DFT results

- Mg2InSbN4 [Pmn2_1], W_Sb defect, μi fixed by the host's decomposition phases: r2SCAN with HSE06 band edges (remark: further charges may be stable) ΔHf (EF = E_VBM + Eg/2) -0.06 eV
- Ca2NbN3 [C2/c], N vacancy, site 8f at 0.14 0.44 0.06: r2SCAN with HSE06 band edges (remark: further charges may be stable) (+3/+2) CTL above the VBM 0.54 eV, (+2/+1) CTL above the VBM 1.27 eV, (+2/+1) CTL below the CBM 0.78 eV
- Nb2RuAu [P4/mmm]: DFT (r2SCAN) Ru quadrupolar coupling constant CQ (absolute value) 15.0 MHz, highest NQR transition frequency for Ru 4.51 MHz, Vzz(Au) -4.51 ×10²¹ V/m², quadrupole asymmetry parameter for gold 0.00, Au quadrupolar coupling constant CQ (absolute value) 59.6 MHz, highest NQR transition frequency for Au 29.8 MHz
- CrRh12Pt3 [P4/mmm]: r2SCAN + SOC magnetocrystalline anisotropy constant 1.29 MJ/m³, magnetocrystalline anisotropy (MCA) 1.8 meV per magnetic atom
- La2RuAu [Amm2]: DFT (r2SCAN) Au quadrupolar coupling constant CQ (absolute value) 273 MHz, highest NQR transition frequency for Au 142 MHz
- RbAg2ThCl8 [P-1]: r2SCAN+rVV10 shifted to the HSE06 gap n(0) 3.60
- Ba3Ca2Ag4 [C2/m]: DFT (r2SCAN) Vzz(Ca) 3.82 ×10²¹ V/m², quadrupole asymmetry parameter for calcium 0.25, Ca quadrupolar coupling constant CQ (absolute value) 3.76 MHz, highest NQR transition frequency for Ca 0.801 MHz
- TiV2Ir [P4_2/mmc]: DFT (r2SCAN) Vzz(Ir) -7.47 ×10²¹ V/m², quadrupole asymmetry parameter for iridium 0.03, Ir quadrupolar coupling constant CQ (absolute value) 147 MHz, highest NQR transition frequency for Ir 73.8 MHz